Mg3Cd2ZnTe6 in #156 was studied in r2SCAN+D3(BJ)-ATM, where its E_form equals -0.8 eV per atom.

GaAlAsSb in #160 was studied in LDA (remark: doubtful: it includes the strain energy of another functional's geometry), where its E_form equals -0.2 eV per atom.

Within HSE06, Cu2NiO2 in #166 (remark: doubtful: it relaxed to a cell whose proportions differ from the given one's by over 8%) is found to have an E_form of -0.6 eV per atom.

Within PBEsol+D3(BJ), Ca2AsN3 in #36 (remark: doubtful: it includes the strain energy of another functional's geometry) is found to have an E_form of -0.8 eV per atom.

Na2FeBr4 in Cmmm was studied in HSE06, where its E_form equals -1.5 eV per atom.

Within r2SCAN+rVV10, In2TiH6 in #12 is found to have an E_form of 0.2 eV per atom.

Within PET-OMAD-S (machine-learned potential), YAuIn5 in #123 is found to have an E_form of -0.3 eV per atom.

Within PET-OMAD-S (machine-learned potential), BaCdPb in #194 (remark: doubtful: it relaxed to a cell whose proportions differ from the given one's by over 8%) is found to have an E_form of -0.4 eV per atom.

Within revTPSS, SrPdCl4 in #140 (remark: doubtful: it includes the strain energy of another functional's geometry) is found to have an E_form of -1.5 eV per atom.

GeCdZn5Se7 in #160 was studied in HSE06 (remark: doubtful: it includes the strain energy of another functional's geometry), where its E_form equals -0.7 eV per atom.

Within r2SCAN+SOC, Ti3MoRu4 in #47 is found to have an E_form of -0.5 eV per atom.

BaAg2Sn3 in #191 was studied in r2SCAN, where its E_form equals -0.3 eV per atom.

Within RPA@r2SCAN, CuAl2 in #71 (remark: doubtful: it includes the strain energy of another functional's geometry) is found to have an E_form of 0.0 eV per atom. Experimentally, CuAl2 (θ, I4/mcm) has a formation enthalpy of -40.2 kJ/mol.

Within rev-vdW-DF2, Sc2Zr2Cu in I4/mmm is found to have an E_form of -0.1 eV per atom.

MgLa2 in C2/c was studied in optB88-vdW (remark: doubtful: it includes the strain energy of another functional's geometry), where its E_form equals 0.0 eV per atom.

YAgSSe in P21 was studied in LDA (remark: doubtful: it includes the strain energy of another functional's geometry), where its E_form equals -1.3 eV per atom.

WAgPtNi in #119 was studied in r2SCAN+rVV10, where its E_form equals 0.3 eV per atom.

Cu2GeCl6 in #148 was studied in r2SCAN (remark: doubtful: it includes the strain energy of another functional's geometry), where its E_form equals -0.8 eV per atom.

La3P2Se in #71 was studied in MACE-MPA-0 (machine-learned potential), where its E_form equals -1.8 eV per atom.

CsNa2CuO2 in #139 was studied in SevenNet-l3i5 (machine-learned potential), where its E_form equals -1.1 eV per atom.

D022 TaAl3 was studied in HSE06 (remark: doubtful: it includes the strain energy of another functional's geometry), where its E_form equals -0.4 eV per atom. In experiments on TaAl3 (I4/mmm), the formation enthalpy is -95.3 kJ/mol (298 K, Knudsen effusion mass spectrometry).

Within r2SCAN, Rb3AsO4 in P63 is found to have an E_form of -1.8 eV per atom. Experimentally, Rb3AsO4 (phase not stated) has a formation enthalpy of -1669 kJ/mol (single crystal, 298.15 K).

Within HSE06, Ta3NbRu2 in Amm2 is found to have an E_form of -0.4 eV per atom.

Within OFR2, Y4MgZn in #123 is found to have an E_form of -0.1 eV per atom.

SrCaMgPAs in Cmc21 was studied in LDA, where its E_form equals -1.1 eV per atom.

HgZnSn2Sb4 in I-4 was studied in r2SCAN, where its E_form equals 0.0 eV per atom.

Within PET-MAD-S 1.6 (machine-learned potential), BaMg2Zn2 in #139 is found to have an E_form of -0.2 eV per atom.

LiZrIrPb in F-43m was studied in MS2, where its E_form equals -0.6 eV per atom.

Within r2SCAN, Sr3Hg2Mg2P4 in #164 is found to have an E_form of -0.9 eV per atom.

Y3Au2In in #123 was studied in MS-B86bl, where its E_form equals -0.8 eV per atom.

Within MACE-MPA-0 (machine-learned potential), BaZrAsPO8 in #8 is found to have an E_form of -2.7 eV per atom.

Within TM, LaPdGe2Si in #107 is found to have an E_form of -0.8 eV per atom.